## Cd2Mg2SeTe3 (Pmm2)
r²SCAN results
energy of formation: -0.88 eV/atom

## magnesium lutetium arsenide (Mg2LuAs2) (P-3m1)
PBEsol results
energy of formation: -0.79 eV/atom